DFT results

r2SCAN gives Ta<sub>4</sub>VGe<sub>3</sub> [I4/mcm] a formation energy per atom of -0.42 eV atom⁻¹.
r2SCAN gives BaZrSiO<sub>5</sub> [C2/c] a formation energy per atom of -3.38 eV atom⁻¹.
r2SCAN predicts that NaGaO<sub>2</sub> [R-3m] has a formation energy per atom of -2.04 eV atom⁻¹.
r2SCAN gives Rb<sub>2</sub>PtNp<sub>3</sub>O<sub>12</sub> [R-3m] a formation energy per atom of -2.49 eV atom⁻¹.
r²SCAN+U+rVV10 predicts that CuSn(NH<sub>3</sub>)<sub>2</sub>(OH)<sub>6</sub> [P-1] has a formation energy per atom of -0.94 eV atom⁻¹.
r2SCAN gives K2Ba2NpO6 [C2/m] a formation energy per atom of -2.74 eV atom⁻¹.
r2SCAN gives HfVGe [P4/nmm] a formation energy per atom of -0.69 eV atom⁻¹.
r2SCAN gives BaAu<sub>2</sub>Al<sub>2</sub> [I4/mmm] a formation energy per atom of -0.67 eV atom⁻¹.
r²SCAN+U gives MgZn<sub>2</sub>MnO<sub>4</sub> [I-42m] a formation energy per atom of -2.06 eV atom⁻¹.
r²SCAN+rVV10 gives CuGaTiTe<sub>3</sub> [P2<sub>1</sub>/m] a formation energy per atom of -0.43 eV atom⁻¹.
r2SCAN gives HfNbRu2 [Fm-3m] a formation energy per atom of -0.53 eV atom⁻¹.
r2SCAN gives Fe<sub>4</sub>Rh<sub>3</sub>Ir [Pmmm] a formation energy per atom of -0.22 eV atom⁻¹.
r²SCAN+rVV10 gives C<sub>2</sub>H<sub>6</sub>Se<sub>2</sub> [Fdd2] a formation energy per atom of -0.10 eV atom⁻¹.
r²SCAN+rVV10 predicts that CH<sub>3</sub>NH<sub>3</sub>SnBr<sub>3</sub> [Pm] has a formation energy per atom of -0.52 eV atom⁻¹.
r2SCAN gives Sc<sub>3</sub>Fe<sub>7</sub>Cu<sub>2</sub> [R-3m] a formation energy per atom of -0.07 eV atom⁻¹.
r²SCAN+U predicts that Cd<sub>2</sub>MnPaO<sub>6</sub> [P-1] has a formation energy per atom of -2.37 eV atom⁻¹.
r²SCAN+rVV10 predicts that RbNaCeS<sub>3</sub> [P2<sub>1</sub>/m] has a formation energy per atom of -1.75 eV atom⁻¹.
r2SCAN gives Nb<sub>2</sub>Ga<sub>3</sub> [P4/m] a formation energy per atom of -0.33 eV atom⁻¹.
r2SCAN predicts that K<sub>2</sub>Ca<sub>2</sub>Si<sub>2</sub>O<sub>7</sub> [P-31m] has a formation energy per atom of -2.96 eV atom⁻¹.
r2SCAN gives SrCaZn<sub>2</sub> [R3m] a formation energy per atom of -0.22 eV atom⁻¹.
r2SCAN gives InGa4Sn2 [C2/c] a formation energy per atom of 0.09 eV atom⁻¹.
r²SCAN+rVV10 gives BiMgSe<sub>2</sub>I [C2/m] a formation energy per atom of -0.89 eV atom⁻¹.
r2SCAN predicts that FeCoPd6 [P4/mmm] has a formation energy per atom of -0.07 eV atom⁻¹.
r²SCAN+rVV10 predicts that Na<sub>2</sub>AgYI<sub>6</sub> [R3] has a formation energy per atom of -1.26 eV atom⁻¹.